First-principles data

formula, symmetry, case, functional, calculated smallest valence-to-conduction band gap at the same k-point [eV], expt.
3C-SiC, -, -, GW (G0W0 from PBE), 5.622, "smallest direct gap = 6.0 eV (3C, 298 K)"
barium bismuth bromide (Ba2BiBr), R-3m, -3% (0001) biaxial strain, GGA-PBEsol, 0.666, -